Calculated properties

| crystal | space group | system | theory | result |
|---|---|---|---|---|
| CdCl2-type manganous chloride | - | - | r2SCAN+U+rVV10 | average vibrational frequency of the manganese atoms 151 cm⁻¹; average vibrational frequency of the chlorine atoms 177 cm⁻¹ |
| CaFeO8P2Sr | P-1, triclinic | - | r2SCAN+U | specific isochoric heat capacity cv at T = 298 K 0.599 J/(g K) |
| In2SSe2 | I41md, tetragonal | - | r2SCAN+rVV10 | average vibrational frequency of the indium atoms 123 cm⁻¹; average vibrational frequency of the selenium atoms 146 cm⁻¹; average vibrational frequency of the sulfur atoms 205 cm⁻¹ |
| CN7Ti8 | Fm-3m, cubic | - | r2SCAN | average linear TEC at T = 100 K 2.5 ×10⁻⁶ K⁻¹; average linear TEC at T = 200 K 5.5 ×10⁻⁶ K⁻¹; average linear TEC at T = 300 K 7.2 ×10⁻⁶ K⁻¹; average linear TEC at T = 400 K 8.1 ×10⁻⁶ K⁻¹; average linear TEC at T = 500 K 8.6 ×10⁻⁶ K⁻¹; average linear TEC at T = 700 K 9.1 ×10⁻⁶ K⁻¹ |
| AgF5Ge | C2/c, monoclinic | - | r2SCAN | dominant Raman mode frequency 625 cm⁻¹; Raman peak area percent (strongest line) 61; scattering efficiency of the most intense Raman band 99 ×10⁻⁹ per cm per sr; Raman scattering efficiency integrated over the whole spectrum 160 ×10⁻⁹ per cm per sr; mean ε∞ 2.19 |
| FMoO4Tb | P21/c, monoclinic | - | r2SCAN | average vibrational frequency of the terbium atoms 136 cm⁻¹; average vibrational frequency of the molybdenum atoms 298 cm⁻¹; average vibrational frequency of the oxygen atoms 447 cm⁻¹; average vibrational frequency of the fluorine atoms 283 cm⁻¹ |
| KAs4O6Cl | P6/mmm | - | r2SCAN+rVV10 | average vibrational frequency of the potassium atoms 91 cm⁻¹; average vibrational frequency of the arsenic atoms 227 cm⁻¹; average vibrational frequency of the oxygen atoms 452 cm⁻¹; average vibrational frequency of the chlorine atoms 79 cm⁻¹ |
| Ga2Se2SrTe2 | Cccm, orthorhombic | at 600 K | r2SCAN+rVV10 | cubic force at classical thermal amplitudes (% of harmonic) 27; percentage contribution of four-phonon processes to the scattering of heat-carrying phonons 16; percentage of lattice thermal conductivity from wave-like tunnelling 16 |